cyclo[CH2CH2CH2CH2CH2CH] adsorbed on Mo(111)
functional: rev-vdW-DF2
adsorbate net charge from Bader charge analysis: -0.52 e
change in work function due to adsorption of one adsorbate per 1.2 nm²: -0.59 eV
highest-frequency harmonic mode of the adsorbate: 2972 cm^-1

HCHO adsorbed on the Ru(0001) surface with 1.9 preadsorbed EtCp ligands per nm², 1.59 nm² cell
functional: rev-vdW-DF2
adsorbate net charge from Bader charge analysis: -0.69 e
change in surface work function after adsorption: 0.01 eV
highest-frequency harmonic mode of the adsorbate: 2923 cm^-1